Within HISS, a Ge dangling bond (backed by two Si and one Ge) with added F near the interface of SiO2 on relaxed Si0.75Ge0.25(001) (0.9 Å into the Si0.75Ge0.25 from interface 1) (remark: one site in one model; the site was built around H, so may be tight; a lower structure may be missing; the passivant doesn't stay bonded at the defect; the defect moves or rebonds away from this site; not checked against measurements) is found to have a binding energy Eb referenced to an isolated F atom, positive for a bound state, with the defect charge unchanged at -1 of 3.68 eV. a near-interface Ge dangling bond (three O neighbours) with an extra F, GeO2 on Ge(001) (3.6 Å into the amorphous GeO2 from interface 2) was studied in HISS (remark: one site in one model; the site was built around H, so may be tight; a lower structure may be missing; not checked against measurements), where its dissociation energy to release a free F atom with the Fermi level at the VBM of Ge (positive if bound) equals 5.22 eV and its F binding energy with respect to the isolated atom, Fermi energy at the conduction-band edge of Ge (positive if binding is favourable) equals 5.31 eV. Within r2SCAN, a •N≡Ga2Al dangling bond with an added F, near the interface of Si3N4 on polar-face Al0.25Ga0.75N (1.1 Å into the Al0.25Ga0.75N from interface 2, the N face, (000-1), of Al0.25Ga0.75N against Si3N4) (remark: one site in one model; the site was built around H, so may be tight; a lower structure may be missing; the passivant doesn't stay bonded at the defect; the defect moves or rebonds away from this site; its depth differs with its charge; not checked against measurements) is found to have a binding energy Eb referenced to an isolated F atom, positive for a bound state, with the defect charge unchanged at -1 of 3.34 eV, a fluorine binding energy referenced to the isolated atom (Fermi energy at the center of the Al0.25Ga0.75N bandgap, positive if favorable) of 3.34 eV and an Eb vs. free F atom (EF = Ec of Al0.25Ga0.75N, > 0 if bound) of 4.54 eV. Within HISS, Sn replacing Ga, plus added F, near the interface of an amorphous HfO2 layer on amorphous InGaZnO4 (2.9 Å into the amorphous InGaZnO4 from interface 1) (remark: one site in one model; its depth differs with its charge; not checked against measurements) is found to have an energy gain on capture of a free F atom (positive if bound), Fermi level at the a-InGaZnO4 valence band maximum of 1.05 eV, an Eb(F) at EF = midgap of a-InGaZnO4 (vs. free F atom, Eb > 0 means bound) of 2.83 eV and a F binding energy with EF at the conduction band edge of a-InGaZnO4 (free-atom reference, positive = bound) of 4.60 eV. Within r2SCAN, a C dangling bond (backed by three Si, a C adatom over a second-layer C) with added F near the interface of nitrided SiO2 on the polar faces of 4H-SiC (0.4 Å into the amorphous SiO2 from interface 1, the Si face, (0001), of 4H-SiC against nitrided SiO2) (remark: one site in one model; the site was built around H, so may be tight; a lower structure may be missing; not checked against measurements) is found to have a binding energy Eb referenced to an isolated F atom, positive for a bound state, with the defect charge unchanged at +1 of 1.22 eV, a binding energy Eb referenced to an isolated F atom, positive for a bound state, with the defect charge unchanged at 0 of 5.00 eV, a F binding energy Eb (vs. free atom, positive = bound, EF at the 4H-SiC VBM) of 2.95 eV, a binding energy relative to an isolated F atom with the Fermi level at midgap of 4H-SiC (positive = bound) of 4.25 eV and a binding energy with respect to free atomic fluorine for a Fermi level at the 4H-SiC conduction-band edge (positive means favourable) of 5.00 eV. Within HISS, an O vacancy with added F near the interface of Al2O3 on Ge(001) (0.4 Å into the amorphous Al2O3 from interface 1, the upper (001) face of Ge against Al2O3) (remark: one site in one model; includes a wider rearrangement of the stack; the carrier is trapped on other atoms nearby; its rebonding leaves an atom further out short of a bond; not checked against measurements) is found to have a binding energy Eb referenced to an isolated F atom, positive for a bound state, with the defect charge unchanged at -2 of 4.60 eV.